Simulation summary

When a neutral silicon-on-titanium antisite defect (Si(Ti)) in TiSiN2O (Cc) (40-atom host supercell, chemical potentials taken from the elemental phases) is calculated with SevenNet-l3i5 (machine-learned potential), the E_form is 0.79 eV.
We ran PBE+D3(BJ) on a neutral tin-site vacancy (V(Sn)) (site 2 of 3) in HfSn3S8 (P1) (24-atom host supercell, chemical potentials taken from the elemental phases) and found that its E_form is 3.38 eV.
When a neutral carbon-site vacancy (V(C)) in Zr3CN (R3c) (30-atom host supercell, chemical potentials taken from the elemental phases) is calculated with PET-OMAD-S (machine-learned potential), the E_form is 1.59 eV.
We ran MACE-MPA-0 (machine-learned potential) on a neutral Pb vacancy (site 1 of 2) in PbSiC2 (P3m1) (32-atom cell, from the pure elements) and found that its E_form is -5.50 eV.
When a neutral indium-on-antimony antisite defect (In(Sb)) (site 1 of 2) in In3PSb2 (P3m1) (24-atom host supercell, chemical potentials taken from the elemental phases) is calculated with PBE, the E_form is 1.15 eV.
We ran PBE on a neutral phosphorus-site vacancy (V(P)) (site 1 of 3) in ordered In0.4Al0.6P (Cm) (30-atom host supercell, chemical potentials taken from the elemental phases) (remark: doubtful: it includes the strain energy of another functional's geometry) and found that its E_form is 3.56 eV.
We ran PET-MAD-S 1.6 (machine-learned potential) on a neutral lead-on-germanium antisite defect (Pb(Ge)) in PbGe (F-43m) (32-atom host supercell, Pb-rich regime) and found that its E_form is 0.44 eV.
We ran PET-MAD-S 1.6 (machine-learned potential) on a neutral nitrogen-site vacancy (V(N)) (next to 3 Ga and 1 In) in ordered In0.5Ga0.5N (P3m1) (36-atom host supercell, chemical potentials taken from the elemental phases) and found that its E_form is 2.09 eV.
When a neutral bismuth-on-selenium antisite defect (Bi(Se)) (site 3 of 3) in nevskite (bismuth monoselenide) (36-atom host supercell, Bi-rich regime) is calculated with LDA (remark: doubtful: it includes the strain energy of another functional's geometry), the E_form is 0.08 eV.
We ran r2SCAN+rVV10 on a neutral copper interstitial (Cu(i)) in TaMoSe4 (P-6m2) (24-atom host supercell, chemical potentials taken from the elemental phases) and found that its E_form is 0.12 eV.
We ran MACE-MPA-0+D3(BJ) (machine-learned potential) on a neutral tungsten-on-molybdenum antisite defect (W(Mo)) in ordered W0.5Mo0.5STe (P3m1) (24-atom host supercell, chemical potentials taken from the elemental phases) and found that its E_form is 0.33 eV.
We ran MACE-MPA-0 (machine-learned potential) on a neutral aluminum-on-copper antisite defect (Al(Cu)) in delafossite copper aluminum dioxide (R-3m) ((0001) biaxial strain ε = +0.8%, 28-atom cell, relative to the pure elements) and found that its E_form is -0.87 eV.
When a neutral selenium-site vacancy (V(Se)) in TaWS2Se2 (P-6m2) (24-atom host supercell, chemical potentials taken from the elemental phases) is calculated with PET-OMat-S (machine-learned potential) (remark: doubtful: it includes the strain energy of another functional's geometry), the E_form is 2.14 eV.
When a neutral silicon-on-tin antisite defect (Si(Sn)) (site 2 of 4) in SnSi2 (P3m1) (36-atom host supercell, Sn-rich regime) is calculated with r2SCAN, the E_form is -0.46 eV.
We ran PET-OMat-S (machine-learned potential) on a neutral cobalt-site vacancy (V(Co)) in Ru2CoNiAl4 (R-3m) (32-atom host supercell, chemical potentials taken from the elemental phases) and found that its E_form is 1.76 eV.
We ran PBEsol on a neutral O interstitial in Ga3PO7 (R3m) (33-atom cell, from the pure elements) and found that its E_form is 2.09 eV.
We ran r2SCAN+rVV10 on a neutral germanium-site vacancy (V(Ge)) (next to 1 Ge and 3 Si) in ordered Si0.375Ge0.625 (P-42m) (-1% biaxial (001) strain, 32-atom supercell, Si-rich conditions) (remark: doubtful: it includes the strain energy of another functional's geometry) and found that its E_form is 3.96 eV.
We ran SevenNet-l3i5 (machine-learned potential) on the neutral cobalt self-interstitial (Co(i)) in CaF2-type cobalt disilicide (24-atom host supercell, Co-rich regime) and found that its E_form is -0.15 eV.
When a neutral nickel-site vacancy (V(Ni)) (13-fold site) in PtNiSi (P3m1) (24-atom host supercell, chemical potentials taken from the elemental phases) is calculated with r2SCAN+rVV10 (remark: doubtful: it includes the strain energy of another functional's geometry), the E_form is 0.98 eV.
We ran PBEsol on a neutral silicon-on-germanium antisite defect (Si(Ge)) in ordered Ge0.5Si0.5O2 (P-42_1m) (24-atom host supercell, chemical potentials taken from the elemental phases) (remark: doubtful) and found that its E_form is -2.77 eV.
We ran PBE on a neutral nitrogen-on-carbon antisite defect (N(C)) in calcium carbodiimide (CaCN2) (R-3m) (32-atom host supercell, chemical potentials taken from the elemental phases) and found that its E_form is 3.63 eV.
We ran PBEsol on a neutral oxygen-site vacancy (V(O)) (site 3 of 3) in ordered Hf0.25Ti0.75O2 (Cmmm) (24-atom host supercell, chemical potentials taken from the elemental phases) and found that its E_form is 4.83 eV.
We ran optB86b-vdW on a neutral N interstitial in Au5CuSn6 (R-3) (24-atom cell, from the pure elements) (remark: doubtful: it includes the strain energy of another functional's geometry) and found that its E_form is 1.68 eV.
When a neutral strontium-site vacancy (V(Sr)) in SrIrO3 (Cmcm) (30-atom host supercell, chemical potentials taken from the elemental phases) is calculated with PBE, the E_form is 5.13 eV.